When a (110)-oriented MgPt2Al2 surface (I4/mmm, tetragonal) is calculated with DFT (PBEsol), the γ_surf is 1.14 J/m^2. When the (01-18) surface of YZrCu2As3 (R3m) is calculated with DFT (r2SCAN), the γ_surf is 0.71 J/m^2. When a (10-1)-oriented K2PbSnCl6 surface (P2_1/c, monoclinic) is calculated with r²SCAN+rVV10, the γ_surf is 0.26 J/m^2. We ran DFT (r2SCAN) on a (20-1)-oriented Ca4Al2Si2O11 surface (C2, monoclinic) and found that its γ_surf is 0.98 J/m^2.